First-principles data

TM gives Hg-site Ag in Mg2HgSe3 in Cc (substitution level 1/6) (remark: doubtful: it includes the strain energy of another functional's geometry) a substitution energy of 1.31 eV.

MACE-MPA-0+D3(BJ) (machine-learned potential) gives neutral antisite Al on the Sc sublattice in Sc2GaAlN4 in C2/m (32-atom cell, chemical potentials of the pure elements) an E_f of 1.73 eV.

r2SCAN+rVV10 gives Al substituting for Zn in MgZnS2 in Pmn21 (1 in 16) a substitution energy of 1.30 eV.

MACE-MPA-0 (machine-learned potential) predicts that In-site Zr (site 2 of 2) in Gd3InO6 in R-3 (substitution level 1/4) has a substitution energy of -4.54 eV.